{"compound": "Ga2Al4P3As3", "space_group": "P3m1", "method": "DFT-PBEsol", "remark": "doubtful", "static relative permittivity": 11.9}
{"compound": "Ba₄Li₃AgAs₄ (barium lithium silver arsenide)", "space_group": "Imm2, #44", "method": "DFT-r2SCAN", "remark": "doubtful", "static relative permittivity": 22.0}
{"compound": "cadmium metatantalate", "space_group": "C2/m, #12", "method": "DFT-r2SCAN", "static relative permittivity": 14.3}
{"compound": "RbClF₂", "space_group": "R-3m, #166", "method": "DFT-r2SCAN", "static relative permittivity": 5.9}
{"compound": "CsK₂Br₃ (cesium potassium bromide)", "space_group": "P-3m1, #164", "method": "DFT-PBEsol", "static relative permittivity": 5.6}
{"compound": "Ag₂SiTeO₆", "space_group": "R3, #146", "method": "DFT-r2SCAN", "remark": "doubtful", "static relative permittivity": 10.8}
{"compound": "Ba2SeH2", "space_group": "P-3m1", "system": "at 4 GPa", "method": "r²SCAN+D4", "static relative permittivity": 9.0}
{"compound": "RbMgInBr₆ (rubidium magnesium indium bromide)", "space_group": "P312, #149", "method": "DFT-r2SCAN", "static relative permittivity": 6.1}
{"compound": "15R-carborundum", "space_group": "R3m, #160", "observed": "static permittivity = 9.7 (15R, in the basal plane)", "method": "DFT-PBEsol", "static relative permittivity": 10.6}
{"compound": "Al₃Ga₂P₄As", "space_group": "Imm2, #44", "method": "DFT-PBEsol", "static relative permittivity": 11.6}
{"compound": "Mg₂PdO₄ (magnesium palladium oxide)", "space_group": "Cmmm, #65", "method": "DFT-PBEsol", "static relative permittivity": 9.0}
{"compound": "Cs₂GeF₂Cl₄", "space_group": "I4/mmm, #139", "system": "under 2 GPa", "method": "DFT-PBEsol", "static relative permittivity": 5.7}